Computed values

formula	symmetry	method	result
MgCdS2	R3m	r2SCAN	rms displacement at 298 K (Mg, c) 0.118 Å; rms displacement at 298 K (Mg, perpendicular to c) 0.118 Å; rms displacement at 298 K (Cd, c) 0.127 Å; rms displacement at 298 K (Cd, perpendicular to c) 0.131 Å; rms displacement at 298 K (S, c) 0.113 Å; rms displacement at 298 K (S, perpendicular to c) 0.115 Å
MnGaGe	P4/nmm	r2SCAN	rms displacement at 298 K (Mn, c) 0.086 Å; rms displacement at 298 K (Mn, perpendicular to c) 0.089 Å; rms displacement at 298 K (Ga, c) 0.081 Å; rms displacement at 298 K (Ga, perpendicular to c) 0.106 Å; rms displacement at 298 K (Ge, c) 0.078 Å; rms displacement at 298 K (Ge, perpendicular to c) 0.093 Å
NdAsO4	I41/a	r2SCAN	rms displacement at 298 K (Nd, c) 0.061 Å; rms displacement at 298 K (Nd, perpendicular to c) 0.067 Å; rms displacement at 298 K (As, c) 0.064 Å; rms displacement at 298 K (As, perpendicular to c) 0.058 Å; rms displacement at 298 K (O, c) 0.083 Å; rms displacement at 298 K (O, perpendicular to c) 0.083 Å
Sr2TiO(PO4)2	Cc	r2SCAN	rms displacement at 298 K (P, a) 0.068 Å; rms displacement at 298 K (P, b) 0.064 Å; rms displacement at 298 K (P, c) 0.068 Å; rms displacement at 298 K (O, a) 0.093 Å; rms displacement at 298 K (O, b) 0.087 Å; rms displacement at 298 K (O, c) 0.095 Å